Within vdW-DF2, (CH3)2AlCl adsorbed on unterminated Co(0001) (molecular adsorbate, areal density 1.19 nm⁻²) (remark: partly dissociated, with a bond stretched by over 18%; at best metastable, as a reacted form is lower in r2SCAN+rVV10) is found to have a minimum Cl-Co distance between adsorbate Cl and surface Co of 2.50 angstrom.